DFT-PBE gives GeSiCSn [P3m1] (+1.6% biaxial strain in the (0001) plane) an a-axis lattice constant of 3.827 Å, a c lattice constant of 12.34 Å, a crystallographic density Dx of 4.909 g cm⁻³, an average nearest-neighbor distance of 2.209 Å, a shortest C–neighbor distance in the first coordination shell of 1.900 Å and a maximum first-shell bond length around carbon of 2.311 Å.